Compound & Space group & Functional & Result \\
\hline
monoclinic ordered Hf$_{0.5}$Zr$_{0.5}$O$_{2}$ & P2$_{1}$, No. 4 & hybrid DFT (HSE06) & theoretical lowest direct bandgap 5.41 eV \\
monoclinic Cs$_{2}$GeS$_{3}$ & C2/m, No. 12 & r2SCAN+rVV10 & bulk modulus 18 GPa \\
Li4Fe3MoO8 & C222 & r2SCAN+U & ρ 4.71 g/cm³; formation energy ΔE$_{cp}$ relative to the most competing phases 17 meV atom⁻¹ \\
rhombohedral Gd$_{8}$O$_{5}$N$_{4}$H$_{2}$ & R$\bar{3}$m, No. 166 & DFT (r2SCAN) & ρ 8.44 g/cm³; formation energy ΔE$_{cp}$ relative to the most competing phases 65 meV atom⁻¹; crystal binding energy relative to isolated atoms 6.12 eV per atom \\
hexagonal ThRhGe & P$\bar{6}$m2, No. 187 & DFT (r2SCAN) & ρ 10.71 g/cm³; formation energy ΔE$_{cp}$ relative to the most competing phases 24 meV atom⁻¹; crystal binding energy relative to isolated atoms 6.04 eV per atom; electronic DOS g(E$_{F}$) 0.73 per eV per atom \\
ScV2Ga4 & I4/mmm & DFT-PBE & ρ 6.44 g/cm³; formation energy ΔE$_{cp}$ relative to the most competing phases -43 meV atom⁻¹; crystal binding energy relative to isolated atoms 4.03 eV per atom; electronic DOS g(E$_{F}$) 0.50 per eV per atom \\
cubic Ca$_{3}$Au$_{3}$Sb$_{4}$ & I$\bar{4}$3d, No. 220 & DFT (r2SCAN) & ΔH$_{f}$ -0.74 eV per atom \\
KNa3O2 & R-3m & r2SCAN+rVV10 & ΔH$_{f}$ -1.28 eV per atom \\